DFT results

Compound, Space group, Method, Result
CdKNaS₂, No. 119, GGA-PBEsol, computed E_gap 1.40 eV
IrMnTaTi, No. 216, MACE-MPA-0 (machine-learned potential), longitudinal acoustic velocity (polycrystalline average) 4.933 km/s; transverse elastic wave velocity in the polycrystal 2.531 km/s; Debye temperature derived from elastic moduli 344.6 K